DFT results

VZn5Ag2 (I4/mmm) by HSEsol → near-Fermi-level density of states (DOS, window half-width ≈ 0.2 eV) 0.289 states/eV per atom, DOS spin polarization near EF -45.15 %, maximum local spin moment 1.729 Bohr magnetons
Sr4AuCu3 (Pmm2), on the lattice of Ca4AuCu3 by MS0 → near-Fermi-level density of states (DOS, window half-width ≈ 0.2 eV) 0.521 states/eV per atom
Fe6Al2PN (C2/m) by hybrid DFT (HSE06) → near-Fermi-level density of states (DOS, window half-width ≈ 0.2 eV) 0.285 states/eV per atom, DOS spin polarization near EF -22.40 %, maximum local spin moment 3.274 Bohr magnetons
Nb2Ta3Mo4 (P-3m1) by WC → near-Fermi-level density of states (DOS, window half-width ≈ 0.2 eV) 0.732 states/eV per atom
Sc2Ti3N4 (P-3m1), -1% biaxial strain in the (0001) plane by DFT (r2SCAN) → near-Fermi-level density of states (DOS, window half-width ≈ 0.2 eV) 0.414 states/eV per atom, strain energy 3.902 meV atom⁻¹, mean biaxial stress (tension positive) -5.141 GPa
Ta3HgN (Cmcm), on the lattice of Ta3ZnN by DFT (r2SCAN) → near-Fermi-level density of states (DOS, window half-width ≈ 0.2 eV) 0.396 states/eV per atom
InPSTe2 (Imm2), at 2 GPa by OFR2 → near-Fermi-level density of states (DOS, window half-width ≈ 0.2 eV) 0.401 states/eV per atom
Ti2AlC MAX phase by hybrid DFT (HSE06) → near-Fermi-level density of states (DOS, window half-width ≈ 0.2 eV) 0.239 states/eV per atom
SrAu2Ga2 (P4/nmm) by PBEsol+D3(BJ) → near-Fermi-level density of states (DOS, window half-width ≈ 0.2 eV) 0.428 states/eV per atom
Mn2PbAl (P4/mmm) by DFT (r2SCAN) → near-Fermi-level density of states (DOS, window half-width ≈ 0.2 eV) 0.688 states/eV per atom, Fermi-surface average of vF 4.403 10⁵ m/s, DOS spin polarization near EF -52.92 %
Ge3S5Te (P3m1) by rev-vdW-DF2 → near-Fermi-level density of states (DOS, window half-width ≈ 0.2 eV) 0.249 states/eV per atom
Lu3InC (Pm-3m), +1.6% biaxial strain in the (110) plane, other dimensions held by DFT (r2SCAN) → near-Fermi-level density of states (DOS, window half-width ≈ 0.2 eV) 0.098 states/eV per atom, mean biaxial stress (tension positive) 3.648 GPa
La2Mo2Al2C (C2/m) by DFT (r2SCAN) → near-Fermi-level density of states (DOS, window half-width ≈ 0.2 eV) 0.679 states/eV per atom
AlSi4Mo5 (P4/mmm) by DFT (r2SCAN) → near-Fermi-level density of states (DOS, window half-width ≈ 0.2 eV) 1.065 states/eV per atom
rutile WO2 (P4_2/mnm) by rMS-RPBEl → near-Fermi-level density of states (DOS, window half-width ≈ 0.2 eV) 0.258 states/eV per atom
CoB (Pnma) by AM05 → near-Fermi-level density of states (DOS, window half-width ≈ 0.2 eV) 0.209 states/eV per atom